Computed values

| compound | symmetry | case | functional | remark | result |
|---|---|---|---|---|---|
| lead diselenide | Pa3̄ | (111) plane strained biaxially by +2.4%, remaining dimensions unchanged | hybrid DFT (HSE06) | - | average nearest-neighbor distance 2.624 angstrom; shortest Se nearest-neighbour distance 2.365 angstrom; longest center-to-vertex distance in the Se coordination polyhedron 2.366 angstrom |
| Lu₃Zn₂Ga | P4/mmm | at the lattice parameters of Y₃Zn₂Ga | DFT (r2SCAN) | - | average nearest-neighbor distance 3.082 angstrom; average nearest-neighbor distance at the 8-coordinate Lu site 3.088 angstrom |
| CaAl2Cu4 | I4/mmm | on the lattice of CaMg2Cu4 | DFT (r2SCAN) | - | average nearest-neighbor distance 2.607 angstrom; average nearest-neighbor distance at the 10-coordinate Al site 2.747 angstrom |
| Sn₆Si₃Ge | R3m | uniaxial ε_[112̄0] = +1%, ε_⊥ = 0 | DFT (r2SCAN) | - | average nearest-neighbor distance 2.596 angstrom; shortest Sn nearest-neighbour distance 2.598 angstrom; longest center-to-vertex distance in the Sn coordination polyhedron 2.851 angstrom |
| In₂Al₃As₂Sb₃ | Imm2 | at the lattice parameters of In₂Ga₃As₂Sb₃ | DFT (r2SCAN) | - | average nearest-neighbor distance 2.614 angstrom; average nearest-neighbor distance at the 4-coordinate Al site 2.611 angstrom |
| V₄CN₃ | Cmm2 | at the lattice parameters of Ta₄CN₃ | DFT (r2SCAN) | - | average nearest-neighbor distance 2.217 angstrom; average nearest-neighbor distance at the 6-coordinate V site 2.234 angstrom |
| Y₂TiInN | P4/mmm | at the lattice parameters of Y₂HfInN | DFT (r2SCAN) | - | average nearest-neighbor distance 2.506 angstrom; average nearest-neighbor distance at the 2-coordinate Ti site 2.205 angstrom |
| Ga₃PAsSb | Cm | at the lattice parameters of In₃PAsSb | DFT (r2SCAN) | - | average nearest-neighbor distance 2.600 angstrom; average nearest-neighbor distance at the 4-coordinate Ga site 2.683 angstrom |
| RuAg₄ | R3̄m | at the lattice parameters of RuPt₄ | DFT (r2SCAN) | - | average nearest-neighbor distance 2.754 angstrom; average nearest-neighbor distance at the 12-coordinate Ag site 2.766 angstrom |
| Cd₂SnPbPBi₃ | P1 | at the lattice parameters of Cd₂SnPbPSb₃ | DFT-PBEsol | doubtful: the cells may differ in a second way, such as a distortion that only some of them made, so their differences needn't come from the stated change | average nearest-neighbor distance 2.671 angstrom; average nearest-neighbor distance at the 4-coordinate Bi site 2.977 angstrom |
| SrAg₂SiSTe₃ | Cm | at the lattice parameters of BaAg₂SiSTe₃ | hybrid DFT (HSE06) | - | average nearest-neighbor distance 2.519 angstrom; average nearest-neighbor distance at the 7-coordinate Sr site 3.533 angstrom |
| Dy2CuAu | Fm-3m | +1.5% shear strain between [110] and [001] | DFT-PBEsol | - | average nearest-neighbor distance 3.005 angstrom; shortest Au nearest-neighbour distance 3.009 angstrom; longest center-to-vertex distance in the Au coordination polyhedron 3.047 angstrom |
| Zn2LaSi2 | P4/mmm | on the lattice of Mg2LaSi2 | DFT (r2SCAN) | - | average nearest-neighbor distance 2.726 angstrom; average nearest-neighbor distance at the 8-coordinate Zn site 2.901 angstrom |
| aluminum monoxide | Immm | at the lattice parameters of GaO | DFT-PBEsol | - | average nearest-neighbor distance 1.886 angstrom; average nearest-neighbor distance at the 4-coordinate Al site 1.978 angstrom |
| tetragonal barium peroxide | - | uniaxial ε_[001] = +1.5%, ε_⊥ = 0 | DFT (r2SCAN) | - | average nearest-neighbor distance 1.902 angstrom; longest center-to-vertex distance in the Ba coordination polyhedron 2.795 angstrom |
| Al₃P₂Sb | I4̄m2 | at the lattice parameters of Al₃P₂As | DFT-PBEsol | - | average nearest-neighbor distance 2.368 angstrom; average nearest-neighbor distance at the 4-coordinate Sb site 2.539 angstrom |